Calculated properties

## thermal ALD of Rh on Rh(111) from RhH(PF3)4, then H2O, doses: 10 Pa for 2 s then 100 Pa for 10 s, with 5 s purges
a mean-field microkinetic model on r2SCAN+rVV10//rev-vdW-DF2 (worse than guessing on published processes) results
remark: this model missed its lab check; the slab's lower magnetic state isn't used; unlimited, CVD-like growth from an endless supply of gas, with solid Rh2P favoured; not yet steady
net Rh deposition per ALD cycle at 100 °C: 2.8 atoms/nm²